Simulation summary

Formula, Space group, Case, experiment, Functional, Remark, Result
W3Zr2TaC3, #156, -, -, r2SCAN, -, density 12.58 g/cm³; mean distance to the nearest neighbour 2.176 Å; lattice constant a 3.126 Å; lattice constant c 14.83 Å; mean distance from the Zr site to its 3 nearest neighbours 2.284 Å
Cu2InLaO4, #10, -, -, r2SCAN, -, density 5.804 g/cm³; mean distance to the nearest neighbour 1.932 Å; mean distance from La to its 6 nearest neighbours 2.418 Å; mean distance from In to its 6 nearest neighbours 2.230 Å
VHfCa2N4, #10, -, -, r2SCAN, "doubtful: a missing or small moment may come from starting with too little spin, or none", density 6.383 g/cm³; mean distance to the nearest neighbour 2.197 Å; lattice constant a 5.458 Å; lattice constant b 3.170 Å; lattice constant c 5.786 Å; mean distance from the V site to its 6 nearest neighbours 2.122 Å
SrYAl4, F-43m, +1% biaxial strain in the (110) plane, -, r2SCAN, -, density 3.587 g/cm³; mean distance to the nearest neighbour 2.997 Å; shortest distance from Al to its first shell of neighbours 2.815 Å; longest distance from Al to its first shell of neighbours 2.889 Å; strain normal to the (110) plane -0.534 %
Ga3AlAsSb3, #25, -, -, HSE06, -, density 5.128 g/cm³; mean distance to the nearest neighbour 2.566 Å; lattice constant a 4.266 Å; lattice constant b 8.539 Å; lattice constant c 6.013 Å; mean distance from Ga to its 4 nearest neighbours 2.620 Å
ZnSe, #136, -, "ZnSe (zincblende, F-43m): density 5.27 g/cm³", r2SCAN, -, density 5.014 g/cm³; mean distance to the nearest neighbour 2.429 Å; lattice constant a 6.889 Å; lattice constant c 4.030 Å; mean distance from Zn to its 4 nearest neighbours 2.458 Å
TlBiSe3, #160, -, -, r2SCAN+D3(BJ), -, density 7.768 g/cm³; mean distance to the nearest neighbour 2.840 Å; lattice constant a 4.128 Å; lattice constant c 28.26 Å; mean distance from the Tl site to its 6 nearest neighbours 2.883 Å
TiS, P-62m, -, TiS (P63/mmc): density 4.46 g/cm³, r2SCAN, -, density 3.941 g/cm³; mean distance to the nearest neighbour 2.366 Å; lattice constant a 6.037 Å; lattice constant c 3.201 Å; mean distance from the S site to its 5 nearest neighbours 2.438 Å
ZrTiPd, P4/mmm, -, -, r2SCAN, -, density 7.545 g/cm³; mean distance to the nearest neighbour 2.825 Å; lattice constant a 3.179 Å; lattice constant c 10.69 Å; mean distance from the Pd site to its first shell of neighbours 2.896 Å
Bi2Cr3, #166, -, -, r2SCAN, -, density 10.31 g/cm³; mean distance to the nearest neighbour 2.445 Å; lattice constant a 5.846 Å; lattice constant c 18.73 Å; mean distance from the Cr site to its 11 nearest neighbours 2.783 Å
InCaCl3, #63, -, -, r2SCAN, -, density 3.038 g/cm³; mean distance to the nearest neighbour 2.803 Å; lattice constant a 4.063 Å; lattice constant b 13.56 Å; lattice constant c 10.37 Å; mean distance from the Cl site to its first shell of neighbours 2.820 Å
half-Heusler PdZrGe, #216, -, -, PBEsol, -, density 7.937 g/cm³; mean distance to the nearest neighbour 2.638 Å; lattice constant a 6.093 Å; mean distance from the Zr site to its 4 nearest neighbours 2.638 Å
Cu4RbS3, #123, -, "density 4.975 g/cm³ (tetragonal, X-ray density), a = 3.928, c = 9.43 Å (KCu4S3 type, single crystal, X-ray diffraction)", PBEsol, -, density 5.222 g/cm³; mean distance to the nearest neighbour 2.435 Å; lattice constant a 3.850 Å; lattice constant c 9.353 Å; mean distance from the Rb site to its 20 nearest neighbours 3.626 Å
CaSe3, Aea2, -, -, r2SCAN, -, density 4.370 g/cm³; mean distance to the nearest neighbour 2.534 Å; lattice constant a 7.034 Å; lattice constant b 8.198 Å; lattice constant c 7.301 Å; mean distance from the Se site to its first shell of neighbours 2.362 Å
In2AgLiSeS3, #1, -, -, HSE06, -, density 4.376 g/cm³; mean distance to the nearest neighbour 2.489 Å; lattice constant a 5.852 Å; lattice constant b 5.920 Å; lattice constant c 7.037 Å; mean distance from S to its 4 nearest neighbours 2.497 Å
Ga2InCo3Sc6, #65, -, -, PBEsol, -, density 5.681 g/cm³; mean distance to the nearest neighbour 2.735 Å; lattice constant a 4.473 Å; lattice constant b 13.42 Å; lattice constant c 6.823 Å; mean distance from In to its 12 nearest neighbours 3.027 Å